compound & space group & system & method & remark & result \\
\hline
amorphous SiO2 with 4.1 OH per nm² & - & tetrakis(dimethylamido)hafnium adsorbed on a full inhibitor layer of butyl(dimethylamino)dimethylsilane (bound by SiMe2(nBu)(NMe2) + H* → SiC6H15* + C2H7N; 2.1 per nm²), less one molecule per cell,, 1.45 nm² cell & transition-state theory on rev-vdW-DF2//r2SCAN+rVV10 & not checked against measurements; one patch of a glass that a learned potential made; the slab has a lower form; with estimated vibrations & kB T² d ln k_des/dT for molecular desorption at 250 °C 0.91 eV; log10 of the first-order rate constant for molecular desorption in s⁻¹ at 150 °C 8.3; log10 of the first-order rate constant for molecular desorption in s⁻¹ at 250 °C 10.4; log10 of the first-order rate constant for molecular desorption in s⁻¹ at 350 °C 11.7 \\
polar orthorhombic (Pca21) ZrO2 with Te on 12.5% of the cation sites & - & stress-free, one quasi-random Zr28Te4O64 cell, single domain, axis 1 the long one and 3 along the polarization as counted from fluorite & HSE & not checked against measurements & elastic modulus C44 88 GPa; elastic modulus C55 82 GPa; elastic modulus C66 103 GPa \\
amorphous HfO2 surface with a starting OH density of 6.7 nm⁻², of which 3.3 nm⁻² has been replaced by bromine & - & 1.20 nm² cell & r2SCAN+rVV10 & a rebuilt layer, which a real surface needn't reach; one patch of a glass that a learned potential made & mean QTAIM (Bader) atomic charge in the starting surface, surface Hf subsequently bonded to 1 added Br 2.71 e; ⟨q_Bader⟩ after modification, surface Hf coordinated by 1 added Br 2.66 e; ⟨d(Hf–O)⟩ of the intact back bonds before modification for surface Hf bonded to 1 of the added Br atoms 2.148 Å; average backbond length to O after the modification for surface Hf bound to 1 of the added Br (intact backbonds only) 2.162 Å \\
the reaction SiI2CH3* → SiICH3* + I* on Si-terminated tetragonal MoSi2(112) & - & - & r2SCAN+rVV10//rev-vdW-DF2 & the same calculation in rev-vdW-DF2 missed its lab check & barrier height from the adsorbed reactant to the transition state 0.46 eV \\
Ti_i (intralayer) in free-standing monolayer 2H-MoTe2 & - & - & dielectric-dependent range-separated hybrid r2SCAN & the defect holds the carrier little better than the perfect sheet does; such values missed their lab check & (−/2−) defect level above the top of the valence band 1.99 eV; (−/2−) defect level below the bottom of the conduction band -0.09 eV; defect level ε(-1/-2) with respect to the vacuum level -3.41 eV \\
β-Si3N4(0001) with 6.0 OH and 6.0 NH per nm² & - & reaction O-H* + MoCl5 → O-MoCl4* + HCl at a full inhibitor layer of (dimethylamino)trimethylsilane (bound by SiMe3(NMe2) + H* → SiC3H9* + C2H7N; 2.0 per nm²), 1.50 nm² cell & r2SCAN+rVV10 & not checked against measurements; the slab has a lower form & reaction energy from the separated reactants to the separated products 0.69 eV \\
(Sr, Zr)-codoped w-AlN with Sr on 4.17% and Zr on 4.17% of cation sites & - & stress-free, one quasi-random Al44Sr2Zr2N48 cell & r²SCAN & the same calculation in r2SCAN+rVV10 missed its lab check & εxx^∞ (x ⊥ c) 4.47; high-frequency relative permittivity ε∞ along c 4.66 \\
conversion of the ring substituent C(CH)(CH2) to C(C)(CH2) in adsorbed cyclo[C(C(CH)(CH2))CCHC(CH2)CHCH] by O*, with formation of OH*, on Ru(10-15) & - & - & optB88-vdW//rev-vdW-DF2 & not checked against measurements & reaction energy relative to isolated adsorbed species, without coadsorbate interactions 0.21 eV \\
third intermediate in the aqueous cleavage of the Si-O bond of SiF3-OSi(NH2)3 (a cluster model of silicon oxynitride) by OH⁻ & - & 3 further explicit waters, etchant at 1 mol/L, associative path; at this point: adduct & ωB97M-V/SMD//B3LYP-D4 & - & Wiberg bond order (WBO) of the silicon–oxygen bond to the leaving group 0.57; IAO partial charge of the central Si 1.93 e; charge of the departing O atom in the intrinsic atomic orbital basis -1.04 e \\
TS1 for Si–N bond cleavage in Si(NH2)2(OH)–NHSiH3 (silicon nitride cluster model) by H2PO4⁻ in water & - & 3 further explicit waters, etchant at 1 mol/L, associative path; at this point: Si-O forms and H transfer & B3LYP-D4/C-PCM & - & silicon–nitrogen separation along the bond to the leaving group 1.715 Å; imag. freq. (abs. value) 50 cm^-1; length of the partially formed Si-O bond 2.687 Å; forming bond–leaving group bond angle 79 ° \\
4H-carborundum & - & Ti-for-Si substitution, 4H polytype, charge -1, spin 1/2, on the quasi-cubic site of Si, about C1 symmetry, nucleus: Si with 4 C at 1.83 to 1.90 Å, 3.15 Å from the atom with the most spin & r2SCAN on HSE06 geometries & not fully relaxed; sensitive to the k-mesh; the isotropic part lacks core polarization & ²⁹Si a_iso -22.8 MHz; anisotropic ²⁹Si hyperfine constant b (A∥ = a + 2b) -1.20 MHz \\
a shorted capacitor of wurtzite AlN (0001) between Pt(111) electrodes & - & 16 cation planes thick, fcc Pt strained to fit the film, abrupt single-domain model & r2SCAN+rVV10 & not checked against measurements & algebraically smaller principal strain of the electrode made commensurate with the film (compression negative) -3.5 %; major principal strain imposed on the electrode to fit the film (positive in tension) -3.5 % \\
a 6-atom Mo cluster on TiN(111), with a full layer of F in the places of the next N & - & lowest form found, unreacted with the surface & GGA-PBEsol & the same calculation in r2SCAN+rVV10 missed its lab check; a larger cell may hold a lower, longer shape; rests on an intact structure that is metastable against reacting with the surface; an idealized termination & energy required to break up into separate 4- and 2-atom clusters on the surface 5.99 eV \\
a-InGaZnO4 (cooling rate 3 K/ps) & - & O atom (bonded to 2 In and 1 Zn at 1.90 to 2.13 Å), defect-free, quenched sample 1 & HSE06 on r2SCAN geometries & such values missed their lab check; a learned potential made the glass & ¹⁷O quadrupole coupling C_Q (eQV_zz/h) 6.40 MHz \\
CuAu-ordered GaAlAs2 & P-4m2 & Sb on Ga's site, an ordered alloy & r²SCAN & - & QTAIM charge of the Sb atom with the defect in the +2 charge state 0.60 e; QTAIM charge of the Sb atom with the defect in the +1 charge state 0.60 e; QTAIM charge of the Sb atom with the defect in the 0 charge state 0.59 e \\
CH3C(CH2)NCCH2 adsorbed on Si-terminated NiSi2(111) & - & - & detailed balance with unit sticking on optB88-vdW//rev-vdW-DF2 & the same calculation in rev-vdW-DF2 missed its lab check on binding energies & log10(kd/s⁻¹) for desorption at 200 °C -5.3; log10(kd/s⁻¹) for desorption at 300 °C -0.9; log10(kd/s⁻¹) for desorption at 400 °C 2.1 \\